| crystal | theory | shortest bond from adsorbate Al to surface Ru [Å] | shortest bond from adsorbate Al to surface Al [Å] | Al-C bond length within the adsorbate [Å] | C-H bond length within the adsorbate [Å] | C-C bond length within the adsorbate [Å] |
|---|---|---|---|---|---|---|
| Al(C2H5) adsorbed on Al/Ru-terminated RuAl(110) | rev-vdW-DF2 | 2.46 | 2.83 | 1.98 | 1.10 | 1.54 |